formula	case	functional	remark	result
BAs (F-43m) with Be on 6.25% of the B sites (2.3×10²¹ cm⁻³)	periodic array of neutral dopants, at the undoped r2SCAN lattice, no spin-orbit coupling	LAK on r2SCAN geometries	not checked against measurements	free-hole-to-acceptor ratio p/NA 1
F-43m phase of AlSb with Mg-for-Al substitution at 6.25% of the Al positions (doping level 1.1×10²¹ cm⁻³)	periodic array of neutral dopants, at the undoped r2SCAN+rVV10 lattice, no spin-orbit coupling	HSE06 on r2SCAN geometries	not checked against measurements	free-hole-to-acceptor ratio p/NA 1; calculated forbidden energy gap of the dopant-free host 1.738 eV
InSb (F-43m) with Cd replacing 6.25% of the In atoms (9.0×10²⁰ cm⁻³)	periodic array of neutral dopants, at the undoped r2SCAN+rVV10 lattice, no spin-orbit coupling	TASK on r2SCAN geometries	not checked against measurements	free-hole-to-acceptor ratio p/NA 1
heavily Be-doped Si₃Ge (P-4m2) with 2.08% substitution on the Si sublattice (7.5×10²⁰ cm⁻³)	ordered alloy, periodic array of neutral dopants, site beside 2 Si and 2 Ge, at the undoped r2SCAN lattice, site symmetry mm2, no spin-orbit coupling	TASK on r2SCAN geometries	not checked against measurements; another form is close in energy, and other methods may prefer it	free-hole-to-acceptor ratio p/NA 2
GaSb (F-43m) with Si replacing 1.56% of the Sb atoms (2.7×10²⁰ cm⁻³)	periodic array of neutral dopants, at the undoped r2SCAN+rVV10 lattice, no spin-orbit coupling	TASK on r2SCAN geometries	not checked against measurements	free-hole-to-acceptor ratio p/NA 1
2H-MoSe2 (P63/mmc) with Zr on 4.17% of the Mo sites (6.7×10²⁰ cm⁻³)	bulk layered crystal, periodic array of neutral dopants, at the undoped r2SCAN+rVV10 lattice, no spin-orbit coupling	LAK on r2SCAN+rVV10 geometries	not checked against measurements; one dopant per cell can't show mixed charge states	free-hole-to-acceptor ratio p/NA 2
CdTe (F-43m) with Na replacing 3.12% of the Cd atoms (4.5×10²⁰ cm⁻³)	periodic array of neutral dopants, at the undoped r2SCAN+rVV10 lattice, no spin-orbit coupling	LAK on r2SCAN geometries	not checked against measurements	free-hole-to-acceptor ratio p/NA 1
InSb (F-43m) with C replacing 3.12% of the Sb atoms (4.5×10²⁰ cm⁻³)	periodic array of neutral dopants, at the undoped r2SCAN+rVV10 lattice, no spin-orbit coupling	r2SCAN	not checked against measurements	free-hole-to-acceptor ratio p/NA 1